First-principles data

Crystal & Space group & Theory & ΔE_mix vs. C2 In2Ga4AsP3Sb2 and C2 In2Ga4AsP3Bi2 [meV atom⁻¹] \\
\hline
In2Ga4AsP3BiSb & C2 & HSE06 & 1.728 \\